First-principles data

Within SevenNet-0 (machine-learned potential), Au5Cu3Ni in Fmm2 is found to have a bulk modulus K of 147 GPa.